{"compound": "O vacancy near the interface of SiO2 on the polar faces of Al0.25Ga0.75N", "system": "4.1 Å into the amorphous SiO2 from interface 2, the N face, (000-1), of Al0.25Ga0.75N against SiO2, at a site bonded to 2 Si", "method": "HISS", "remark": "one site in one model; a metastable level in HSE06; the same calculation in HSE06 missed its lab check", "+2/+1 CTL relative to the Al0.25Ga0.75N VBM [eV]": 1.69, "+1/0 CTL relative to the Al0.25Ga0.75N VBM [eV]": 1.47}
{"compound": "N dangling bond (backed by two Si) with added F near the interface of Si3N4 on the polar faces of Al0.25Ga0.75N", "system": "3.3 Å into the amorphous Si3N4 from interface 1, the metal face, (0001), of Al0.25Ga0.75N against Si3N4", "method": "DFT (r2SCAN)", "remark": "one site in one model; one charge is only metastable; the glass itself may hold the carrier; a lower structure may be missing; the passivant doesn't stay bonded at the defect; the defect moves or rebonds away from this site; a nearby site is lower; a lower state of another sort isn't counted; the same calculation in HSE06 missed its lab check", "0/-1 CTL relative to the Al0.25Ga0.75N VBM [eV]": 0.64}